Relaxed structures from a DFT study of interstitial Ge at the 90° Shockley partial in Si (Fd-3m)

They can include metastable forms and reference structures, such as a clean host or a free molecule. Learned potentials proposed many of the starting structures, and made any amorphous part.

The defect in the dipole's cell (GeSi576), relaxed in r2SCAN:
577
Lattice="18.8433 -18.9121 -0.0004 21.0148 18.9121 -0.0003 0 0 15.3992" pbc="T T T"
Si 16.465 -12.983 0.04
Si 23.088 -12.989 0.044
Si 18.678 -12.199 0.036
Si 25.26 -12.154 0.038
Si 11.946 -9.823 0.025
Si 7.476 -6.653 0.047
Si 9.706 -5.785 0.043
Si 30.757 3.457 0.041
Si 30.755 5.861 0.003
Si 32.981 6.703 0.034
Si 28.496 9.861 0.027
Si 15.173 12.171 0.032
Si 21.758 12.211 0.034
Si 17.351 12.995 0.032
Si 23.973 12.999 0.043
Si 21.014 -16.15 0.096
Si 16.57 -15.343 0.079
Si 9.695 -3.369 0.066
Si 31.81 -2.905 0.087
Si 5.071 -2.747 0.103
Si 35.374 2.771 0.09
Si 8.649 2.9 0.128
Si 4.346 3.57 0.099
Si 17.262 15.345 0.073
Si 23.876 15.358 0.085
Si 19.434 16.163 0.087
Si 31.77 -0.587 0.242
Si 37.983 -0.388 0.168
Si 2.493 0.405 0.183
Si 35.738 0.413 0.195
Si 4.746 -0.391 0.255
Si 9.091 0.621 0.53
Ge 30.128 0.765 1.176
Si 11.358 0.631 1.425
Si 28.483 -0.732 1.735
Si 15.735 -0.393 1.694
Si 26.368 -3.65 1.84
Si 13.145 -3.471 1.824
Si 19.887 -3.542 1.836
Si 28.583 -3.016 1.844
Si 15.444 -2.739 1.822
Si 22.119 -2.74 1.833
Si 22.369 -0.388 1.774
Si 17.993 0.397 1.761
Si 24.617 0.405 1.752
Si 18.281 2.746 1.82
Si 24.961 2.746 1.836
Si 11.777 2.913 1.785
Si 20.518 3.55 1.834
Si 27.266 3.481 1.835
Si 13.99 3.599 1.805
Si 14.055 5.938 1.844
Si 21.936 -9.857 1.92
Si 15.301 -9.827 1.925
Si 28.521 -9.794 1.87
Si 24.129 -9.059 1.913
Si 17.53 -9.049 1.917
Si 30.736 -6.779 1.866
Si 17.556 -6.688 1.877
Si 24.13 -6.724 1.878
Si 26.329 -5.971 1.862
Si 13.084 -5.851 1.877
Si 19.786 -5.901 1.873
Si 20.632 5.909 1.87
Si 27.349 5.861 1.875
Si 29.611 6.631 1.937
Si 16.261 6.706 1.867
Si 22.866 6.699 1.879
Si 9.688 6.802 1.863
Si 16.284 9.05 1.906
Si 22.901 9.063 1.916
Si 11.904 9.815 1.867
Si 25.132 9.847 1.927
Si 18.481 9.853 1.915
Si 17.702 -16.142 2.014
Si 19.897 -15.351 2.013
Si 13.107 -12.993 1.966
Si 19.787 -12.997 1.968
Si 15.331 -12.196 1.959
Si 21.982 -12.207 1.963
Si 10.817 -9.021 1.952
Si 10.827 -6.617 1.956
Si 32.917 -5.975 1.961
Si 6.32 -5.885 1.977
Si 32.866 -3.641 2.023
Si 6.247 -3.513 2.016
Si 35.011 -2.785 2.011
Si 8.467 -2.647 2.027
Si 31.97 2.69 2.003
Si 5.442 2.77 2.034
Si 34.205 3.551 2.004
Si 7.57 3.663 2.04
Si 7.51 5.994 1.969
Si 29.613 9.034 1.951
Si 18.446 12.207 1.955
Si 25.109 12.218 1.963
Si 20.644 13.002 1.964
Si 20.542 15.358 2.008
Si 22.738 16.152 2.017
Si 1.425 -0.399 2.102
Si 34.697 -0.439 2.141
Si 39.036 0.412 2.094
Si 5.811 0.423 2.205
Si 8.089 -0.31 2.389
Si 32.452 0.338 2.368
Si 12.371 -0.302 3.42
Si 27.718 0.334 3.633
Si 14.663 0.408 3.595
Si 12.023 -2.644 3.741
Si 19.059 -0.4 3.697
Si 25.523 -0.414 3.733
Si 21.306 0.409 3.71
Si 14.996 2.752 3.722
Si 17.218 3.541 3.748
Si 10.775 3.761 3.735
Si 18.634 -9.845 3.848
Si 25.222 -9.83 3.843
Si 20.847 -9.057 3.841
Si 27.419 -9.057 3.8
Si 14.168 -9.048 3.845
Si 14.194 -6.667 3.807
Si 20.866 -6.7 3.805
Si 27.414 -6.74 3.787
Si 29.638 -6.075 3.79
Si 16.447 -5.902 3.797
Si 23.076 -5.904 3.8
Si 29.645 -3.776 3.782
Si 23.161 -3.552 3.769
Si 16.542 -3.539 3.754
Si 18.801 -2.752 3.757
Si 25.372 -2.77 3.759
Si 28.352 2.646 3.76
Si 21.599 2.759 3.759
Si 23.861 3.548 3.765
Si 17.325 5.898 3.787
Si 23.973 5.91 3.8
Si 10.782 6.066 3.775
Si 13 6.744 3.773
Si 19.54 6.699 3.798
Si 26.231 6.674 3.806
Si 13.003 9.065 3.793
Si 19.574 9.058 3.835
Si 26.258 9.055 3.846
Si 15.2 9.839 3.834
Si 21.789 9.85 3.846
Si 21.012 -16.153 3.946
Si 16.562 -15.349 3.932
Si 16.458 -12.989 3.89
Si 23.084 -12.994 3.894
Si 18.673 -12.204 3.887
Si 25.257 -12.162 3.889
Si 11.929 -9.85 3.875
Si 7.477 -6.656 3.896
Si 9.706 -5.786 3.893
Si 9.696 -3.37 3.915
Si 31.761 -2.869 3.946
Si 35.366 2.759 3.937
Si 30.711 3.362 3.902
Si 4.344 3.567 3.949
Si 30.718 5.783 3.878
Si 32.949 6.661 3.887
Si 28.497 9.858 3.875
Si 15.17 12.173 3.88
Si 21.758 12.21 3.884
Si 17.346 12.997 3.887
Si 23.973 12.998 3.893
Si 17.253 15.347 3.939
Si 23.876 15.358 3.935
Si 19.427 16.161 3.94
Si 5.071 -2.748 3.953
Si 37.961 -0.393 4.021
Si 2.491 0.403 4.034
Si 8.65 2.9 3.977
Si 4.747 -0.392 4.106
Si 35.702 0.402 4.068
Si 31.289 -0.587 4.302
Si 9.096 0.622 4.378
Si 29.013 -0.614 5.29
Si 11.36 0.632 5.274
Si 15.732 -0.394 5.547
Si 17.991 0.396 5.617
Si 11.777 2.914 5.635
Si 28.521 -9.8 5.722
Si 30.738 -6.796 5.722
Si 17.549 -6.695 5.729
Si 24.155 -6.699 5.727
Si 13.082 -5.854 5.727
Si 19.779 -5.906 5.726
Si 26.362 -5.932 5.708
Si 26.415 -3.595 5.679
Si 13.144 -3.473 5.674
Si 19.877 -3.548 5.692
Si 28.629 -2.899 5.661
Si 15.442 -2.74 5.673
Si 22.106 -2.744 5.692
Si 22.318 -0.39 5.664
Si 24.538 0.417 5.659
Si 18.28 2.745 5.672
Si 24.944 2.753 5.696
Si 27.252 3.489 5.693
Si 13.991 3.6 5.655
Si 20.516 3.55 5.687
Si 14.055 5.939 5.694
Si 20.632 5.909 5.72
Si 27.332 5.866 5.735
Si 16.26 6.707 5.716
Si 22.866 6.699 5.73
Si 9.689 6.797 5.713
Si 11.906 9.802 5.722
Si 13.091 -13.02 5.817
Si 19.789 -12.994 5.817
Si 15.318 -12.211 5.809
Si 21.986 -12.2 5.813
Si 15.291 -9.84 5.775
Si 21.945 -9.847 5.771
Si 17.522 -9.058 5.767
Si 10.814 -9.026 5.801
Si 24.14 -9.041 5.763
Si 10.826 -6.621 5.806
Si 32.911 -5.971 5.805
Si 6.321 -5.886 5.826
Si 34.179 3.519 5.848
Si 7.511 5.992 5.82
Si 29.597 6.623 5.795
Si 29.61 9.03 5.8
Si 16.282 9.051 5.754
Si 22.901 9.062 5.766
Si 25.133 9.845 5.776
Si 18.48 9.852 5.765
Si 18.445 12.206 5.806
Si 25.111 12.216 5.811
Si 20.643 13.002 5.814
Si 17.703 -16.142 5.863
Si 19.899 -15.349 5.863
Si 32.847 -3.635 5.863
Si 6.25 -3.514 5.864
Si 34.984 -2.76 5.864
Si 8.469 -2.648 5.875
Si 39.027 0.41 5.941
Si 31.954 2.654 5.856
Si 5.445 2.769 5.883
Si 7.571 3.662 5.89
Si 20.541 15.358 5.857
Si 22.738 16.151 5.867
Si 1.421 -0.4 5.95
Si 34.608 -0.414 6.005
Si 5.819 0.423 6.05
Si 8.095 -0.31 6.236
Si 32.314 0.309 6.181
Si 12.369 -0.302 7.271
Si 28.031 0.314 7.303
Si 14.659 0.409 7.446
Si 25.729 -0.396 7.483
Si 27.423 -9.05 7.649
Si 27.423 -6.731 7.635
Si 29.641 -6.052 7.631
Si 16.445 -5.903 7.649
Si 23.093 -5.889 7.647
Si 29.645 -3.747 7.601
Si 16.539 -3.54 7.607
Si 23.19 -3.533 7.613
Si 18.796 -2.752 7.613
Si 25.411 -2.741 7.594
Si 12.022 -2.644 7.59
Si 19.042 -0.399 7.564
Si 21.281 0.413 7.588
Si 28.391 2.657 7.599
Si 14.994 2.752 7.573
Si 21.594 2.762 7.615
Si 17.216 3.541 7.599
Si 23.857 3.554 7.625
Si 10.775 3.76 7.586
Si 17.325 5.897 7.636
Si 10.782 6.065 7.627
Si 13.001 6.741 7.626
Si 19.541 6.698 7.649
Si 13.004 9.06 7.648
Si 16.459 -12.989 7.739
Si 23.089 -12.99 7.743
Si 18.674 -12.202 7.735
Si 25.26 -12.157 7.738
Si 11.929 -9.85 7.725
Si 18.638 -9.842 7.696
Si 25.227 -9.824 7.692
Si 14.167 -9.049 7.695
Si 20.852 -9.05 7.69
Si 7.476 -6.656 7.745
Si 14.193 -6.668 7.658
Si 20.879 -6.692 7.653
Si 9.705 -5.787 7.742
Si 30.719 5.794 7.732
Si 23.968 5.915 7.657
Si 26.224 6.679 7.665
Si 32.951 6.663 7.738
Si 19.575 9.056 7.684
Si 26.256 9.059 7.7
Si 15.199 9.842 7.682
Si 21.79 9.849 7.695
Si 28.496 9.857 7.725
Si 15.167 12.177 7.725
Si 21.76 12.208 7.731
Si 17.344 13.003 7.733
Si 23.974 12.997 7.741
Si 21.018 -16.15 7.793
Si 16.56 -15.348 7.777
Si 9.695 -3.371 7.764
Si 31.774 -2.883 7.812
Si 5.074 -2.747 7.8
Si 35.362 2.758 7.785
Si 8.65 2.899 7.827
Si 30.728 3.377 7.751
Si 4.349 3.57 7.797
Si 17.244 15.355 7.781
Si 23.879 15.356 7.781
Si 19.423 16.162 7.786
Si 4.756 -0.391 7.948
Si 37.949 -0.393 7.865
Si 2.508 0.407 7.87
Si 35.683 0.399 7.908
Si 31.326 -0.604 8.2
Si 9.092 0.621 8.23
Si 11.357 0.631 9.126
Si 29.067 -0.612 9.155
Si 15.723 -0.393 9.401
Si 24.676 0.403 9.439
Si 26.431 -3.583 9.522
Si 13.142 -3.472 9.525
Si 19.893 -3.541 9.538
Si 28.648 -2.895 9.502
Si 15.439 -2.74 9.524
Si 22.128 -2.735 9.534
Si 22.406 -0.386 9.48
Si 17.977 0.399 9.475
Si 18.277 2.747 9.524
Si 24.973 2.75 9.537
Si 11.776 2.912 9.486
Si 27.277 3.481 9.538
Si 13.989 3.6 9.506
Si 20.513 3.553 9.541
Si 14.054 5.938 9.547
Si 15.296 -9.835 9.624
Si 21.95 -9.841 9.619
Si 28.522 -9.795 9.571
Si 17.527 -9.052 9.616
Si 24.145 -9.035 9.612
Si 30.739 -6.782 9.567
Si 17.556 -6.69 9.577
Si 24.164 -6.691 9.575
Si 13.081 -5.852 9.577
Si 19.789 -5.899 9.573
Si 26.37 -5.921 9.555
Si 20.63 5.911 9.573
Si 27.342 5.862 9.583
Si 29.6 6.631 9.647
Si 16.26 6.705 9.564
Si 22.864 6.702 9.585
Si 9.689 6.801 9.563
Si 16.284 9.049 9.6
Si 22.9 9.065 9.618
Si 11.906 9.813 9.57
Si 25.131 9.85 9.628
Si 18.481 9.852 9.612
Si 18.448 12.205 9.648
Si 17.71 -16.137 9.705
Si 19.904 -15.344 9.708
Si 13.097 -13.012 9.667
Si 19.795 -12.989 9.664
Si 15.324 -12.206 9.658
Si 21.991 -12.195 9.661
Si 10.815 -9.023 9.651
Si 10.825 -6.619 9.655
Si 32.919 -5.976 9.659
Si 6.319 -5.882 9.674
Si 32.862 -3.644 9.722
Si 6.248 -3.511 9.713
Si 34.995 -2.757 9.717
Si 8.467 -2.647 9.725
Si 31.966 2.662 9.709
Si 5.444 2.77 9.733
Si 34.189 3.528 9.699
Si 7.571 3.663 9.74
Si 7.511 5.995 9.669
Si 29.611 9.036 9.651
Si 25.109 12.22 9.662
Si 20.646 13 9.66
Si 20.546 15.355 9.699
Si 22.742 16.151 9.71
Si 1.444 -0.398 9.781
Si 39.066 0.418 9.757
Si 34.636 -0.408 9.867
Si 5.813 0.423 9.902
Si 8.09 -0.309 10.088
Si 32.346 0.321 10.057
Si 12.364 -0.302 11.122
Si 28.071 0.311 11.178
Si 25.764 -0.397 11.339
Si 14.653 0.409 11.299
Si 25.424 -2.738 11.441
Si 12.02 -2.643 11.441
Si 19.071 -0.398 11.395
Si 21.327 0.408 11.404
Si 14.993 2.752 11.424
Si 10.774 3.761 11.436
Si 18.644 -9.835 11.545
Si 25.229 -9.821 11.541
Si 14.172 -9.043 11.544
Si 20.858 -9.044 11.539
Si 27.425 -9.043 11.498
Si 14.196 -6.663 11.506
Si 20.885 -6.686 11.502
Si 27.427 -6.722 11.484
Si 29.647 -6.042 11.482
Si 16.449 -5.899 11.496
Si 23.099 -5.884 11.495
Si 29.655 -3.736 11.451
Si 16.545 -3.537 11.454
Si 23.2 -3.528 11.46
Si 18.805 -2.749 11.456
Si 28.409 2.66 11.456
Si 21.607 2.759 11.459
Si 17.214 3.544 11.45
Si 23.872 3.544 11.468
Si 17.323 5.901 11.487
Si 23.975 5.909 11.503
Si 10.782 6.066 11.476
Si 12.999 6.747 11.476
Si 19.539 6.701 11.5
Si 26.23 6.677 11.512
Si 13.002 9.069 11.498
Si 19.574 9.058 11.534
Si 26.257 9.059 11.547
Si 15.203 9.832 11.53
Si 21.788 9.852 11.547
Si 21.015 -16.149 11.643
Si 16.578 -15.336 11.624
Si 16.472 -12.978 11.586
Si 23.088 -12.989 11.593
Si 18.684 -12.194 11.583
Si 25.26 -12.155 11.588
Si 11.933 -9.841 11.575
Si 7.474 -6.648 11.593
Si 9.705 -5.784 11.592
Si 9.694 -3.369 11.615
Si 35.386 2.774 11.629
Si 30.744 3.393 11.601
Si 4.347 3.57 11.647
Si 30.727 5.808 11.583
Si 32.959 6.673 11.588
Si 28.493 9.869 11.571
Si 15.179 12.163 11.57
Si 21.758 12.212 11.583
Si 17.353 12.994 11.579
Si 23.973 12.999 11.592
Si 17.263 15.344 11.622
Si 23.877 15.359 11.632
Si 19.438 16.159 11.629
Si 31.789 -2.878 11.664
Si 5.072 -2.747 11.651
Si 38.026 -0.388 11.681
Si 2.494 0.405 11.726
Si 35.806 0.428 11.696
Si 8.649 2.9 11.678
Si 4.747 -0.391 11.802
Si 31.372 -0.596 12.074
Si 9.089 0.622 12.081
Si 11.354 0.632 12.977
Si 29.097 -0.604 13.051
Si 15.734 -0.393 13.243
Si 28.648 -2.883 13.35
Si 22.401 -0.388 13.323
Si 17.994 0.398 13.31
Si 24.666 0.398 13.281
Si 11.775 2.913 13.336
Si 28.522 -9.793 13.42
Si 30.737 -6.77 13.423
Si 17.559 -6.685 13.426
Si 24.165 -6.69 13.425
Si 19.789 -5.898 13.42
Si 26.372 -5.917 13.406
Si 13.085 -5.848 13.426
Si 26.431 -3.578 13.376
Si 13.145 -3.469 13.373
Si 19.894 -3.54 13.384
Si 15.444 -2.738 13.371
Si 22.129 -2.737 13.38
Si 18.281 2.747 13.369
Si 24.978 2.744 13.388
Si 27.28 3.484 13.386
Si 13.988 3.6 13.355
Si 20.518 3.551 13.384
Si 14.053 5.939 13.395
Si 20.632 5.91 13.419
Si 27.349 5.87 13.43
Si 16.259 6.707 13.417
Si 22.866 6.699 13.431
Si 9.689 6.803 13.413
Si 11.904 9.822 13.422
Si 13.118 -12.989 13.515
Si 19.794 -12.989 13.516
Si 15.34 -12.192 13.505
Si 21.99 -12.195 13.511
Si 15.303 -9.825 13.473
Si 21.95 -9.841 13.469
Si 10.818 -9.016 13.501
Si 17.533 -9.047 13.464
Si 24.146 -9.034 13.461
Si 10.828 -6.614 13.504
Si 32.931 -5.993 13.501
Si 6.32 -5.885 13.526
Si 34.218 3.556 13.547
Si 7.511 5.995 13.519
Si 29.601 6.659 13.486
Si 16.283 9.051 13.455
Si 22.901 9.063 13.467
Si 29.608 9.053 13.494
Si 25.133 9.848 13.477
Si 18.482 9.852 13.464
Si 18.449 12.204 13.501
Si 25.109 12.219 13.512
Si 20.645 13.003 13.513
Si 17.708 -16.137 13.56
Si 19.903 -15.345 13.56
Si 32.885 -3.668 13.556
Si 6.247 -3.512 13.565
Si 35.017 -2.768 13.551
Si 8.466 -2.647 13.576
Si 1.43 -0.397 13.647
Si 34.807 -0.401 13.621
Si 39.044 0.415 13.631
Si 32.004 2.704 13.551
Si 5.442 2.77 13.583
Si 7.57 3.664 13.59
Si 20.545 15.36 13.553
Si 22.741 16.154 13.565
Si 32.618 0.401 13.738
Si 5.81 0.423 13.753
Si 8.087 -0.31 13.939
Si 12.37 -0.302 14.97
Si 27.97 0.304 15.011
Si 14.661 0.409 15.143
Si 19.066 -0.397 15.241
Si 25.693 -0.416 15.21
Si 21.316 0.41 15.247
Si 27.427 -9.04 15.347
Si 27.427 -6.718 15.336
Si 29.645 -6.014 15.338
Si 16.454 -5.894 15.346
Si 23.087 -5.896 15.345
Si 29.649 -3.696 15.305
Si 16.547 -3.533 15.302
Si 23.184 -3.54 15.311
Si 25.406 -2.762 15.301
Si 18.806 -2.748 15.304
Si 12.022 -2.644 15.29
Si 28.428 2.675 15.315
Si 14.995 2.752 15.271
Si 21.604 2.76 15.306
Si 17.217 3.542 15.297
Si 23.868 3.545 15.312
Si 10.774 3.761 15.286
Si 17.325 5.898 15.337
Si 10.781 6.066 15.325
Si 12.999 6.745 15.324
Si 19.54 6.699 15.348
Si 13.003 9.065 15.344
Si 18.639 -9.84 15.395
Si 25.229 -9.82 15.391
Si 20.852 -9.051 15.389
Si 14.181 -9.03 15.394
Si 14.202 -6.654 15.356
Si 20.875 -6.693 15.351
Si 23.975 5.909 15.35
Si 26.23 6.676 15.359
Si 19.574 9.057 15.385
Si 26.258 9.057 15.397
Si 15.201 9.838 15.385
Si 21.789 9.851 15.395
